Calculated properties

Compound & Space group & System & Functional & Remark & Result \\
\hline
a-SiO$_{2}$ with a surface OH coverage of 4.1 per nm² & - & reaction O-[C8H11O2Si]* + Ru(EtCp)2 → O-Ru(EtCp)* + [C8H11O2Si]EtCp (Ru(EtCp)2 = bis(ethylcyclopentadienyl)ruthenium) at a full inhibitor layer of trimethoxy(phenyl)silane (bound by SiPh(OMe)3 + H* → SiC8H11O2* + CH4O; 2.1 per nm²), simulation cell cross-section 1.45 nm² & HSE06-D3(BJ)//r2SCAN+rVV10 & not checked against measurements; one patch of a glass that a learned potential made; the separated products may be too high; the slab has a lower form & reaction energy (from the separated reactants to the separated products) 3.67 eV \\
TiN(111), with a full layer of O in the places of the next N, after adsorbing 12.9 F per nm² & - & removal of one surface atom as TiF2(g), 0.93 nm^2 surface supercell & RPBE//r2SCAN+rVV10 & not checked against measurements; a rebuilt layer, which a real surface needn't reach; an upper bound & removal energy (at the easiest site found, with any ligands taken from the surface) 4.34 eV \\
Ta$_{2}$N & P-3m1 & randomly distributed substitutional Cl on N sites, 12.1 defects per 100 lattice sites, i.e. 36% of the N sublattice & LDA on PBEsol geometries & the lattice partly rebuilt itself on relaxing; a cell changed shape, which a film might not allow; not fully relaxed & density of states at the Fermi level 0.52 states/(eV atom) \\
hexagonal BN & - & Co$_{\mathrm{i}}$ & r2SCAN+rVV10 & - & Bader charge of the Co atom (defect charge +1) 0.78 e; Bader charge of the Co atom (defect charge 0) 0.44 e; Bader charge of the Co atom (defect charge -1) 0.13 e \\
extra H atom at an interstitial site near the amorphous HfO$_{2}$/amorphous In$_{2}$O$_{3}$ interface & - & amorphous In$_{2}$O$_{3}$ layer, 2.1 Å away from interface 2, bonded to 1 oxygen when the charge is +1 and to 1 indium when it is -1 & HISS & one site in one model; one charge is only metastable; includes a wider rearrangement of the stack; not converged with the cell's size; its depth differs with its charge; the same calculation in HSE06 missed its lab check & transition level above valence band of amorphous In2O3 (+1/-1) 4.20 eV \\
amorphous TiO2 with 4.1 OH per nm² & - & reaction O-H* + HfCl4 → O-HfCl3* + HCl at a full inhibitor layer of butanethiol (bound by BuSH + OH* → C4H9S* + H2O; 2.7 per nm²), 1.46 nm² cell, gas at 10 Pa & transition-state theory on ωB97M-V//r2SCAN+rVV10 & not checked against measurements; an unconfirmed saddle; one patch of a glass that a learned potential made; with estimated vibrations & Arrhenius activation energy of the reaction from the adsorbed state (250 °C) 1.17 eV; log10 of the rate constant of the reaction from the adsorbed state in s⁻¹ (250 °C) 1.9; log10 of the reverse rate constant in s⁻¹ (250 °C) 11.7; log10 of the reaction probability per collision (250 °C) 0.0 \\
Si$_{40}$O$_{40}$N$_{18}$C$_{10}$H$_{14}$ model of amorphous SiOCN with 11 at.% hydrogen & - & reaction Si-C + H2O → Si-OH + H-C of one molecule with one Si-C bond, at one 1.98 Å bond picked for a low transition state and for a low product, with the attacked Si bonded to 2 O, 1 N and 1 C, and the leaving C to 2 H and 2 Si at angles of 97°, 109° and 140° to the bond, with the molecule beside it, before it reacts & r2SCAN+rVV10 & the glass is a bond-switching model & distance from the attacked Si to the leaving C 1.98 Å; distance from the attacked Si to the molecule's O 4.44 Å; distance from the molecule's O to the transferred H 0.98 Å; distance from the leaving C to the transferred H 4.70 Å \\
a-InGaZnO (In:Ga:Zn = 10:1:1) & - & In atom (with a share of the trapped electrons; neighbours O at 2.08, 2.13, 2.20 and 2.24 Å; nearest metal Zn at 2.85 Å; 2.09 Å from the defect) at an O vacancy (charge 0; the missing O was bonded to 3 In; nearest metals In at 2.0 Å, In at 2.1 Å, In at 2.3 Å, In at 2.9 Å and Zn at 3.2 Å) & HSE06 ΔSCF on r2SCAN geometries & not checked against measurements; a learned potential made the glass; it may ionize in a larger cell & core-level In 3d binding-energy shift (relative to its element's mean in the defect-free film) -0.23 eV \\
gas-phase reaction ReCp(CO)2(PEt3) → ReCp(CO)(PEt3) + CO & - & - & CCSD(T)//PBE0-D3(BJ) & not checked against measurements & bond dissociation enthalpy at 298 K 281.5 kJ/mol \\
initially bare bixbyite-type Y$_{2}$O$_{3}$(111) after O → 2 Cl exchange at 0.5 O sites per nm² & - & 1.94 nm^2 surface supercell & r2SCAN+rVV10 & - & number of broken back bonds in the cell 0.0 \\
substitutional aluminum (Al_Ga) with additional fluorine near the a-Al$_{2}$O$_{3}$/a-InGaZnO$_{4}$ heterointerface & - & 6.3 Å deep in a-InGaZnO$_{4}$, measured from interface 1 & HISS & one site in one model; shallow levels aren't counted & stable charge with the Fermi level at the VBM of amorphous InGaZnO4 0.00 e; stable charge with the Fermi level at the CBM of amorphous InGaZnO4 -1 e \\
tetragonal polymorph of ZrO$_{2}$ (P42/nmc) with silicon replacing 6.25% of the host cations & - & coherent with the (111) plane of the polar phase at 0% biaxial strain, in its own most stable orientation, one SQS supercell (Zr$_{30}$Si$_{2}$O$_{64}$) & r2SCAN+rVV10 & - & mean Bader charge of Si 3.30 e; mean Bader charge of Zr 2.69 e; mean Bader charge of O -1.37 e \\